Computed values

crystal, space group, system, method, remark, result, measured
brookite TiO₂, -, -0.8% uniaxial strain along [001], HSE, -, calculated smallest direct gap 3.870 eV, "unstrained TiO2 (brookite, Pbca): band gap = 3.2 eV (approximate)"
NbGeP, P4/nmm, -, r²SCAN, -, energy of formation -0.57 eV/atom, -
Ca₃NF₃, P2₁/m, -, r²SCAN, -, volume 15.1 Å³/atom, -
HgPbS, P3m1, -, PBEsol+D3(BJ), doubtful: the gap is so narrow that the bands may be crossed or inverted, calculated band gap 0.04 eV, -